| Formula | Space group | Functional | Remark | Formation enthalpy [eV per atom] |
|---|---|---|---|---|
| Bi4O3S3 | C2 | PBE+D3(BJ) | - | -0.78 |
| V3Ga | P63/mmc | SCAN | doubtful: it includes the strain energy of another functional's geometry | -0.18 |